Computed values

HSE06, of the electrons alone, at long wavelengths run on Na2Ti6O13 (C2/m) finished: optical anisotropy Δn = 0.228, n = 2.073
r2SCAN+rVV10, from the optical spectrum run on Tl6Hg2Ba (P4/mmm, No. 123) finished: free-carrier plasma frequency ω_p = 4.84 eV
HSE06 run on HfTi2S6 (C2/m) finished: theoretical minimum direct band gap = 1.24 eV
r2SCAN with spin-orbit coupling run on cubic NbRbO3 finished: split-off energy Δ_0 at the VBM in r²SCAN = 0.018 eV, valence-band-edge spin splitting calculated with r²SCAN = 0.000 meV, valence-band-edge Rashba constant calculated with r²SCAN = 0.00 eV Å, conduction-band split-off energy (r2SCAN) = 0.118 eV, CBM spin splitting (r2SCAN) = 0.000 meV
r2SCAN run on Mg2RhSi (F-43m) finished: fraction of incident solar radiation absorbed by a flat surface = 48 %, localised surface plasmon Q factor (−ε_1/ε_2) for 633 nm light = 0.00, spectral reflectance at 633 nm = 32 %, T_vis (daylight, 10 nm thick film) = 36 %, reflectance difference between polarizations at 633 nm = 0 points, mean interband contribution to Im ε between 800 and 2500 nm = 8.4
anisotropic Eliashberg theory in PBEsol run on GaIr4Ge3 (Pm, No. 6) finished: T_c (aniso. Eliashberg) = 1.7 K
r2SCAN run on TlFeSe2 (C2/m) finished: m*_DOS,e = 6.59 m_0, minimum directional electron effective mass = 3.25 m_0, largest principal value of the conduction-band effective mass tensor = 7.04 m_0, energy of the next band above the CBM at the same k-point, relative to the CBM = 0.07 eV, valence-band DOS effective mass = 2.44 m_0, hole effective mass in the lightest direction = 0.93 m_0
HSE06+D3 run on tetragonal scheelite ReTlO4 finished: theoretical minimum direct band gap = 4.59 eV, density ρ = 6.58 g/cm³ [expt.: ReTlO4 (phase not stated): density = 6.89 g/cm³]